Calculated properties

DFT (PBEsol) run on InAlTe3 in P21/c, (010) surface, 4.1 Å film finished: surface energy σ = 0.27 J/m^2
DFT (PBEsol) run on Co2NiAg (100) surface in I4/mmm, no. 139, film thickness 7.1 Å finished: surface energy σ = 1.96 J/m^2